PBEsol+D3(BJ) gives a neutral arsenic antisite on the antimony site in In$_{2}$GaSbAs$_{2}$ in P3m1, No. 156 (24-atom host supercell, chemical potentials taken from the elemental phases) (remark: doubtful: it includes the strain energy of another functional's geometry) an energy of formation of 0.11 eV.
DFT-LDA gives a neutral manganese-site vacancy in MnBi$_{2}$Te$_{4}$ in R$\bar{3}$m, No. 166 (in-plane strain: +3% biaxial, plane: (0001), cell size: 28 atoms, μ$_{i}$ = μ$_{i}$(pure element)) (remark: doubtful: it includes the strain energy of another functional's geometry) an energy of formation of 0.21 eV.
DFT-LDA predicts that a neutral Zn-site vacancy in ZnCdTi₂O₆ in R3, rhombohedral (40-atom cell, μ_i = μ_i(pure element)) (remark: doubtful: it includes the strain energy of another functional's geometry) has an energy of formation of 6.38 eV.
SevenNet-l3i5+D3(BJ) (machine-learned potential) gives the neutral zirconium self-interstitial in ZrSnS$_{4}$ in P$\bar{3}$m1, No. 164 (24-atom host supercell, chemical potentials taken from the elemental phases) an energy of formation of -2.75 eV.
DFT (PBE) predicts that a neutral nitrogen-site vacancy (site 1 of 2) in beta-germanium(IV) nitride (Ge-rich case, periodic cell with 28 atoms) (remark: doubtful: it includes the strain energy of another functional's geometry) has an energy of formation of 2.37 eV.
DFT (PBEsol) gives a neutral Cr-on-V antisite in MgVCrO4 in Imma (28-atom cell, from the pure elements) an energy of formation of 0.91 eV.
r²SCAN+SOC predicts that a neutral C interstitial in PtCuAl4 in R-3m (24-atom cell, from the pure elements) (remark: doubtful: it includes the strain energy of another functional's geometry) has an energy of formation of 2.38 eV.
MS2 predicts that a neutral Nb vacancy in Nb2AlC MAX phase in P63/mmc (32-atom cell, from the pure elements) (remark: doubtful: it includes the strain energy of another functional's geometry) has an energy of formation of 4.09 eV.